Calculated properties

r2SCAN+rVV10 run on monoclinic Ta₃Te₄Se₂ (C2/m) finished: modulus of rigidity (G) = 25 GPa, elastic modulus (E) = 62 GPa
r2SCAN+rVV10 run on orthorhombic SnZnAsP (I2₁2₁2₁) finished: modulus of rigidity (G) = 39 GPa, elastic modulus (E) = 99 GPa
DFT (r2SCAN) run on Pd3Pb (Pm-3m) finished: modulus of rigidity (G) = 50 GPa, elastic modulus (E) = 134 GPa
DFT (r2SCAN) run on orthorhombic Al₄Zn₂Na (Cmmm) finished: modulus of rigidity (G) = 30 GPa, elastic modulus (E) = 77 GPa
DFT (r2SCAN) run on hexagonal La₄CaSi₃O₁₃ (P6₃) finished: modulus of rigidity (G) = 54 GPa, elastic modulus (E) = 142 GPa
r2SCAN+U run on triclinic Fe₈O₉ (P-1) finished: modulus of rigidity (G) = 68 GPa, elastic modulus (E) = 178 GPa
DFT (r2SCAN) run on orthorhombic Ga₃Cu₅Sc₂ (Cmc2₁) finished: modulus of rigidity (G) = 42 GPa, elastic modulus (E) = 113 GPa
r2SCAN+rVV10 run on orthorhombic Sn₂MgAs₂ (Cmc2₁) finished: modulus of rigidity (G) = 20 GPa, elastic modulus (E) = 51 GPa
r2SCAN+U run on Ca4MnO5 (C2/m) finished: modulus of rigidity (G) = 76 GPa, elastic modulus (E) = 190 GPa
DFT (PBEsol) run on Sc4Se3S (Cmmm) finished: modulus of rigidity (G) = 47 GPa, elastic modulus (E) = 121 GPa
DFT (r2SCAN) run on orthorhombic CoVB₃ (Cmcm) finished: modulus of rigidity (G) = 224 GPa, elastic modulus (E) = 540 GPa
r2SCAN+rVV10 run on BaPt (P63/mmc) finished: modulus of rigidity (G) = 20 GPa, elastic modulus (E) = 53 GPa
DFT (r2SCAN) run on tetragonal Sn₂HgLa (P4/mmm) finished: modulus of rigidity (G) = 23 GPa, elastic modulus (E) = 62 GPa
DFT (r2SCAN) run on ZnScGaO4 (R3m) finished: modulus of rigidity (G) = 69 GPa, elastic modulus (E) = 184 GPa
DFT (r2SCAN) run on orthorhombic Al₂InP₃ (Cmc2₁) finished: modulus of rigidity (G) = 44 GPa, elastic modulus (E) = 113 GPa
r2SCAN+rVV10 run on orthorhombic AlCdSbSe (Pmn2₁) finished: modulus of rigidity (G) = 22 GPa, elastic modulus (E) = 59 GPa
r2SCAN+U run on orthorhombic GaSbO₄ (Cmmm) finished: modulus of rigidity (G) = 110 GPa, elastic modulus (E) = 281 GPa
DFT (r2SCAN) run on tetragonal MnMg₃Te₄ (P-4m2) finished: modulus of rigidity (G) = 13 GPa, elastic modulus (E) = 36 GPa
DFT (r2SCAN) run on orthorhombic Bi₄ThY₃ (Cmmm) finished: modulus of rigidity (G) = 36 GPa, elastic modulus (E) = 91 GPa
DFT (r2SCAN) run on monoclinic Ru₂La₅ (C2/c) finished: modulus of rigidity (G) = 14 GPa, elastic modulus (E) = 38 GPa
DFT (r2SCAN) run on hexagonal BiSc₂Se (P-6m2) finished: modulus of rigidity (G) = 43 GPa, elastic modulus (E) = 107 GPa
DFT (r2SCAN) run on α-ThSi2-type LaSi₂ finished: modulus of rigidity (G) = 42 GPa, elastic modulus (E) = 108 GPa
r2SCAN+rVV10 run on orthorhombic Ni₃GeS (Pmc2₁) finished: modulus of rigidity (G) = 43 GPa, elastic modulus (E) = 117 GPa
DFT (r2SCAN) run on monoclinic Bi₂La₅O₁₂ (C2/m) finished: modulus of rigidity (G) = 47 GPa, elastic modulus (E) = 124 GPa